Simulation summary

- ZnGa₂Te₃S (space group P1): r2SCAN+rVV10 rms displacement along one axis at 298 K (Zn) 0.119 Å, rms displacement along one axis at 298 K (Ga) 0.108 Å, rms displacement along one axis at 298 K (Te) 0.105 Å, rms displacement along one axis at 298 K (S) 0.107 Å
- LiBa2ReN4 (space group P21/m), Mn on Li's site, in the growth that favours it most: r2SCAN with HSE06 band edges (remark: further charges may be stable) formation energy with Fermi level in mid gap -0.66 eV
- Nb₆MnGa (space group Pm3̄): r²SCAN mean spins by Hirshfeld partitioning (Mn) 2.99 μB
- NbIrPd (space group Cmcm): r²SCAN quadrupole coupling size (Ir) 458 MHz, highest NQR line (Ir) 229 MHz, field gradient's asymmetry (Pd) 0.16
- Ag₂PdAuCl₆ (space group P1): r2SCAN+rVV10 shifted to the HSE06 gap direct absorption at 589 nm 14 per μm
- BaAu₄In₃ (space group P4/mmm): r²SCAN field gradient Vzz (Au) 4.76 ×10²¹ V/m², field gradient's asymmetry (Au) 0.81
- Rh₄IrPd (space group P4/mmm), 193Ir Mössbauer effect: r²SCAN quadrupole splitting (Ir) 0.14 mm/s, field gradient Vzz (Ir) 0.90 ×10²¹ V/m², field gradient's asymmetry (Ir) 0.00
- BaHgO₂ (space group R3̄m): r²SCAN hole polaron mass 5.6 m_e